Au₂Ta₂C (R3̄m, no. 166) by LDA => energy of formation -0.39 eV/atom
AcFeO6I (P312) by r2SCAN => energy of formation -1.75 eV/atom
AgAuSnO2 (C2/c) by LDA (remark: doubtful: it includes the strain energy of another functional's geometry) => energy of formation -0.68 eV/atom
Ba2SbBr (R-3m) by r2SCAN => energy of formation -1.85 eV/atom
ScCuTe2 (R-3m) by SG4 => energy of formation -0.62 eV/atom
Ta₄Sc₅S (I4/mmm, no. 139) by PBEsol => energy of formation -0.31 eV/atom
C₉Cl₅N (P1̄, no. 2) by r2SCAN (remark: doubtful: it includes the strain energy of another functional's geometry) => energy of formation 0.21 eV/atom
Co₂RhIrTa₄ (Amm2, no. 38) by vdW-DF-cx (remark: doubtful: it includes the strain energy of another functional's geometry) => energy of formation -0.30 eV/atom
SnInAu₂ (Pmmn, no. 59), Pmmn before relaxation by PBEsol => energy of formation -0.23 eV/atom
Bi₄Cd₃MgCu₄ (P4̄3m, no. 215) by PET-OMAD-S (machine-learned potential) => energy of formation 0.02 eV/atom
Hg2Ge2SeS (P21/m) by PBEsol => energy of formation -0.12 eV/atom
VAu₂BaSe₄ (I222, no. 23), ferromagnetic configuration by HSE06 (remark: doubtful: it includes the strain energy of another functional's geometry) => energy of formation -0.89 eV/atom
Cu₂CaBaAs₂ (P3̄m1, no. 164) by HSE06 (remark: doubtful: it includes the strain energy of another functional's geometry) => energy of formation -0.94 eV/atom
scandium pyrogermanate (P4₃2₁2, no. 96) by vdW-DF-cx (remark: doubtful: it includes the strain energy of another functional's geometry) => energy of formation -2.62 eV/atom
Mo3WO12 (Cm) by rev-vdW-DF2 => energy of formation -2.11 eV/atom
TlLa₂NaSe₄ (P2/m, no. 10) by PET-OMat-S (machine-learned potential) => energy of formation -1.60 eV/atom
TiZrHf₂N₄ (Pmmm, no. 47) by optB86b-vdW (remark: doubtful: it includes the strain energy of another functional's geometry) => energy of formation -1.96 eV/atom
BiInAg₂I₆ (R3, no. 146) by HSE06 => energy of formation -0.52 eV/atom
Sc₄AsTeSeS (Imma, no. 74), Imma-ordered, unlike-pair fraction 100% by AM05 (remark: doubtful: it includes the strain energy of another functional's geometry) => energy of formation -1.59 eV/atom
TaSTe (F4̄3m, no. 216) by vdW-DF-cx => energy of formation -0.80 eV/atom
Sn₃SiC (Ima2, no. 46) by LDA (remark: doubtful: it includes the strain energy of another functional's geometry) => energy of formation 0.39 eV/atom
ZrSi₅CGe₅ (P3m1, no. 156) by PBEsol => energy of formation 0.31 eV/atom
SnHgPbS₃ (P3m1, no. 156) by PBEsol => energy of formation -0.35 eV/atom
Ga3Al5N8 (P1), P1 order with 58% unlike pairs by SevenNet-0+D3(BJ) (machine-learned potential) => energy of formation -1.21 eV/atom